First-principles data

When InNbCl6 in C2/m is calculated with r²SCAN+rVV10, the calculated E_g (direct) is 1.86 eV.
When RbMnSn2Br8 in P-1 is calculated with r²SCAN+U+rVV10, the n(Sn 5p) per atom summed over filled states is 1.6, the n(Br 4p) per atom summed over filled states is 5.4 and the normalized first moment of the occupied Br 4p projected density of states about E_F is -2.30 eV.